Simulation summary

formula; space group; case; theory; remark; result
the gas-phase dissociation (SiH2O)3⁺ → H5O3Si3⁺ (SMILES O1[SiH]O[SiH2]O[SiH2]1) + H; -; parent molecule: cyclotrisiloxane; ωB97M-V//ωB97X-D3(BJ); not checked against measurements; dissociation energy at 0 K 0.19 eV
intermediate minimum on the reaction profile for Sn–O scission by the F⁻ anion in the water-solvated SnO2 model cluster Sn(OH)3-OSn(OH)3; -; "3 further explicit waters, etchant at 1 mol/L, a path on which the metal first binds the new group; at this point: with the bond whole and a new group other than water on the metal"; B3LYP-D4/C-PCM; -; "internuclear distance of the scissile Sn–O bond to the leaving group 2.431 Å; length of the new Sn-F bond 2.020 Å; angle of the new bond relative to the bond to the leaving group 179 °"
individual cobalt atom on otherwise adsorbate-free silicon (100) with rows of buckled dimers forming a p(2×2) structure; -; -; r2SCAN+rVV10; "this method missed its lab check on barriers; the search for paths was incomplete; the adatom is metastable, as it's lower once it enters or rearranges the surface; it may sink or react before it hops; it lies within the top layers, so is no ordinary adatom; assumes that the spin changes freely along the path"; activation energy for adatom hopping along the easiest direction 0.695 eV
reaction Ti(N(CH3)2)2(C2H5)Cl* + H* → Ti(N(CH3)2)2Cl* + C2H6* on Al-terminated Al3Ti(110); -; -; harmonic transition-state theory on rev-vdW-DF2; this method missed its lab check on barriers; "log10 of the forward rate constant in s⁻¹ at 200 °C, per site at unit coverages 7.5; log10 of the forward rate constant in s⁻¹ at 300 °C, per site at unit coverages 8.6; log10 of the forward rate constant in s⁻¹ at 400 °C, per site at unit coverages 9.4; common logarithm of the rate constant of the back reaction in s⁻¹ per site, at 300 °C and unit coverages -1.3"
Re + Hg system (two neutral atoms in free space); -; lowest electronic state found, unrestricted calculation; scalar-relativistic r2SCAN; -; "⟨S²⟩ value at R = 0.45 Å 0.76; ⟨S²⟩ value at R = 0.5 Å 0.75; ⟨S²⟩ value at R = 0.6 Å 0.76; ⟨S²⟩ value at R = 0.7 Å 3.76; ⟨S²⟩ value at R = 0.8 Å 3.76; ⟨S²⟩ value at R = 0.9 Å 3.76"
bare TiN(100) slab; -; "reaction [C4H9O3P]H* + RuCp2 → [C4H9O3P]Ru(C5H5)* + CpH (RuCp2 = bis(cyclopentadienyl)ruthenium) at a full inhibitor layer of butylphosphonic acid (bound by BuPO3H2 → PC4H10O3* + ½ H2; 5.6 per nm²), 1.78 nm² periodic slab, gas held at 10 Pa"; transition-state theory on optB88-vdW//r2SCAN+rVV10; "not checked against measurements; from a constrained structure, not a true saddle; its electronic state is in doubt; with estimated vibrations"; "Arrhenius activation energy for reaction from the adsorbed state (250 °C) 8.95 eV; decadic logarithm of the rate coefficient in s⁻¹ for reaction out of the adsorbed state at 250 °C -73.5"
RuCp2/purge/O3/purge/H2/purge sequence for thermal ALD of Ru on Ru(10-15); -; doses: 10 Pa for 2 s then 100 Pa for 10 s then 100 Pa for 10 s, with 5 s purges; a mean-field microkinetic model on rev-vdW-DF2 (worse than guessing on published processes); "this model missed its lab check; every site acts as a step edge in the model; the precursor already loosens a ligand as it lands; the model has no sink for the precursor's carbon, so any that stays limits growth; no growth of Ru; that may be false, as this functional puts deposition too far uphill"; net Ru GPC at 100 °C 0.00 atoms/nm²
Si-terminated C54 TiSi2(010) under a thin melt-quenched SiO2 layer; -; layer of 39 atoms per nm², mean of 2 samples, cut with its top layer 0.72 Å above the next (Ti) layer, 163 Å² surface cell, with a the shortest axis and c the longest; r2SCAN; "not checked against measurements; a learned potential made the layer; the bare face reconstructs in this cell"; "k∥-conserving fraction of electron reflection 0.36; probability of electron reflection into another band 0.52"
alpha-quartz silicon dioxide; P3_221; copper interstitial, charge +2, spin 1/2, about C1 symmetry, nucleus: Cu with 4 O at 1.89 to 2.26 Å, part of the defect and with the most spin; DD-PBE0 on HSE06 geometries; "transition-metal guests' couplings missed their lab check; the orbital term is left out, and may be large"; anisotropic part (A∥ − A_iso)/2 of the ⁶³Cu hyperfine interaction 324 MHz
three-pulse thermal ALD process for TaSi2 with Ta(CH3O)5 first, SiH4 second and H2 third on Si-terminated TaSi2(10-12); -; doses: 10 Pa for 2 s then 100 Pa for 10 s then 100 Pa for 10 s, with 5 s purges; a mean-field microkinetic model on r2SCAN+rVV10//rev-vdW-DF2 (worse than guessing on published processes); "this model missed its lab check; growth from the precursor alone may be false; the model has no sink for the precursor's carbon, so any that stays limits growth; saturation is unsure, as dense layers rebuild the surface; no growth of TaSi2, with solid SiC favoured; that may be false, as this functional puts deposition too far uphill; not yet steady"; "net Si GPC at 100 °C 0.00 atoms/nm²; net Ta GPC at 100 °C 0.00 atoms/nm²"
ordinary near-interface As–As bond in Al2O3/In0.5Ga0.5As(001) (As-terminated substrate); -; 1.2 Å into the In0.5Ga0.5As from interface 1, the upper As-terminated (001) face of In0.5Ga0.5As against Al2O3, at a site bonded to 1 As + 1 Ga + 1 In; r2SCAN; "one site in one model; one charge is only metastable; the same calculation in HSE06 missed its lab check"; +1/0 trap level above the In0.5Ga0.5As valence band edge -0.34 eV
sphalerite-structure Al0.83Sc0.17N:In (12.5 at.% of cations); -; stress-free, Al34Sc8In6N48 SQS supercell, one configuration; r2SCAN; not checked against measurements; relative energy with respect to the wurtzite phase 64.4 meV per formula unit
Al(CH3CH(CH2)CH3)2Cp adsorbed on Al/Rh-terminated RhAl(110); -; -; rev-vdW-DF2; "this method missed its lab check; some starts fell apart, so it may be short-lived"; "formation energy E_f with respect to Al(CH3CH(CH2)CH3)2Cp(g) -2.57 eV; E_f [reference phases: Al(s), CH4(g), H2(g)] 8.32 eV"
gaseous Mo(O)H; -; name: hydridooxomolybdenum; CCSD(T)//ωB97X-D3(BJ); "not checked against measurements; a ground state's spin is unsure"; "AEA 1.19 eV; anion vertical detachment energy 1.22 eV"
the Cu adatom on fcc Cu(100); -; in a larger cell of 175 sites, ideal cut; RPBE; not checked against measurements; formation energy with respect to the bulk 0.55 eV
aqueous-phase reaction in which H2O2 oxidizes the Ge-H bond of a Ge(SiH3)2(OH)-H cluster used to model SiGe; -; microsolvated by 3 additional waters, 1 mol/L etchant, concerted oxidation; ωB97M-V/SMD//B3LYP-D4; "this method missed its lab check; B3LYP-D4 and ωB97M-V disagree, so the saddle may be misplaced; probably too high, as this functional overestimates saddles with a long O-O bond; ωB97M-V's barriers for Ge and SiGe are far above those from measured etch rates"; "ΔG‡(25 °C, largest rise from reactants or any earlier minimum) 154.0 kJ mol⁻¹; per-bond log10 TST rate (rate in s⁻¹) for 1 M etchant at T = 25 °C -14.2; log10 k_Eyring (second order, per bond, k in L mol⁻¹ s⁻¹, dilute limit, 25 °C) -14.2"
hydroxylated m-HfO2(-111) [2.3 terminal + 2.3 bridging OH nm⁻², 1.5 OH nm⁻² → F]; -; reaction OH(surface) + 1/2 F2(g) → F(surface) + 1/2 O2(g) + 1/2 H2(g), 1.31 nm^2 surface supercell; HSE06//r2SCAN+rVV10; not checked against measurements; mean differential reaction energy over the range from zero to this coverage -0.87 eV
gas-phase dissociative ionization e⁻ + Hthd → (CH3)2CC(OH)CHC(O)C(CH3)3 + CH3⁺ + 2 e⁻; -; parent molecule: 2,2,6,6-tetramethyl-3,5-heptanedione (enol); ωB97M-V//ωB97X-D3(BJ); -; thermochemical threshold E_th(0 K) 12.90 eV
bare Co(0001); -; "C atom (in C5MoO5; bonded to O and Mo; one of 2 alike) of reacted Mo(CO)6 (split into C5MoO5 (on Co) and CO (on Co)), coverage 1.19 per nm²"; PBEsol ΔSCF on r2SCAN+rVV10 geometries; "its lab check passed, but had no case like this; other products may be lower"; C 1s core-level binding energy relative to E_F (calibrated against one experimental peak) 285.77 eV
amorphous InGaZnO4 quenched at 270 K/ps; -; metal atom (of those within 4 Å) whose 1s level changes most at an O vacancy (charge +2); LAK ΔSCF on r2SCAN geometries; "not checked against measurements; a learned potential made the glass; without the cell's charged background, about 0.2 eV higher per unit of positive charge; most sites include a lasting rearrangement of the glass"; "site-averaged Ga 2p CLS (8 Ga sites, site BE minus mean Ga BE in the defect-free film) 0.73 eV; Ga 2p XPS binding-energy shift from the element's average in the defect-free film (lowest of 8 sites occupied by Ga) 0.33 eV; Ga 2p BE shift vs. the defect-free film's Ga mean (highest of 8 sites occupied by Ga) 1.36 eV; site-averaged Zn 2p CLS (11 Zn sites, site BE minus mean Zn BE in the defect-free film) 0.49 eV; Zn 2p XPS binding-energy shift from the element's average in the defect-free film (lowest of 11 sites occupied by Zn) -0.37 eV; Zn 2p BE shift vs. the defect-free film's Zn mean (highest of 11 sites occupied by Zn) 0.90 eV"
HF adsorbed on amorphous Si2N2O with 1.7 NH2, 3.4 OH and 3.4 NH per nm²; -; coverage 0.85 per nm², intact; r2SCAN+rVV10; "not checked against measurements; one small patch, and a learned potential made the glass; the surface is metastable, as it has a lower form"; electronic adsorption energy ΔE_ads, exothermic negative -0.91 eV
Ni + Au system (two neutral atoms in free space); -; lowest electronic state found, unrestricted calculation; scalar-relativistic r2SCAN; -; "⟨S²⟩ value at R = 0.35 Å 0.75; ⟨S²⟩ value at R = 0.4 Å 0.75; ⟨S²⟩ value at R = 0.45 Å 0.76; ⟨S²⟩ value at R = 0.5 Å 0.76; ⟨S²⟩ value at R = 0.6 Å 0.76; ⟨S²⟩ value at R = 0.7 Å 0.76"
V + In system (two neutral atoms in free space); -; lowest-lying state found, measured from the free-atom dissociation limit; scalar-relativistic LDA; not checked against measurements; "pair interaction energy at an interatomic distance of 2 Å 0.335 eV; pair interaction energy at an interatomic distance of 2.2 Å -1.348 eV; pair interaction energy at an interatomic distance of 2.4 Å -2.008 eV"
Mo(CH2CCH2)Cp(CO)2 adsorbed on Mo(321); -; -; r2SCAN+rVV10//rev-vdW-DF2; the same calculation in rev-vdW-DF2 missed its lab check; formation energy relative to Mo(s), CH4(g), H2O(g) and H2(g) 8.00 eV